Computed values

Task: estimate the HISS result for In4AsN3 (Pm-3m) (remark: doubtful: the cell and its end members may not have kept one structure).
Answer: mixing energy relative to InN and InAs in the Fm-3m structure 488.7 meV atom⁻¹

Q: What does GGA-PBEsol give for tetragonal AsIn2N (P4/mmm, tetragonal) (remark: doubtful: the cell and its end members may not have kept one structure)?
A: The mixing energy relative to InN and InAs in the Fm-3m structure is 434.8 meV atom⁻¹.